First-principles data

Formula	System	Method	Remark	Result
amorphous InGaZnO4 of low density (5.24 g/cm³)	O atom (bonded to 1 Ga and 2 Zn; to 1 In, 1 Ga and 1 Zn without the defect; 3.29 Å from the defect) at an O vacancy holding one H (charge -1; as H on metal; the missing O was bonded to 1 In, 1 Ga and 1 Zn; nearest metals In at 1.5 Å, Ga at 1.7 Å, Zn at 1.9 Å, Zn at 3.4 Å and Zn at 3.4 Å)	HSE06 on r2SCAN geometries	such values missed their lab check; a learned potential made the glass; metals trap two of the electrons, and in HSE06 such forms are almost never as stable as charge +1	¹⁷O C_Q -4.45 MHz
amorphous In-Ga-Zn-O (In:Ga:Zn = 10:1:1)	O atom (bonded to 2 In and 1 Ga; 3.13 Å from the defect) at an O vacancy holding two H (charge +2; as one H on metal and a hydroxyl; the missing O was bonded to 3 In; nearest metals In at 1.8 Å, In at 2.3 Å, In at 2.3 Å, In at 3.2 Å and In at 3.6 Å)	DFT-r2SCAN	such values missed their lab check; a learned potential made the glass	¹⁷O C_Q 4.59 MHz; electric field gradient asymmetry parameter 0.69
amorphous InGaO_x (In/Ga = 3/1)	O atom (bonded to 2 In and 1 Ga at 1.85 to 2.17 Å), pristine, quenched model 1	HSE06 on r2SCAN geometries	such values missed their lab check; a learned potential made the glass	¹⁷O C_Q 4.43 MHz
amorphous In-Ga-Zn-O (In:Ga:Zn = 2:2:1)	O atom (bonded to 2 In, 1 Ga and 1 Zn; 3.95 Å from the defect) at interstitial H (charge -1; as a hydroxyl; nearest metals Zn at 2.5 Å, Ga at 2.5 Å, In at 2.8 Å, Zn at 2.8 Å and In at 3.0 Å)	DFT-r2SCAN	such values missed their lab check; a learned potential made the glass; metals trap two of the electrons, and in HSE06 such forms are almost never as stable as charge +1	¹⁷O C_Q -2.76 MHz; electric field gradient asymmetry parameter 0.61
amorphous In-Ga-Zn-O (In:Ga:Zn = 1:4:1)	O atom (bonded to 3 Ga; 3.18 Å from the defect) at interstitial H (charge -1; as H on metal; nearest metals Ga at 1.6 Å, Ga at 2.5 Å, In at 2.7 Å, Ga at 2.9 Å and Ga at 3.4 Å)	DFT-r2SCAN	such values missed their lab check; a learned potential made the glass; usually not the lowest form at this charge	¹⁷O C_Q 5.40 MHz; electric field gradient asymmetry parameter 0.42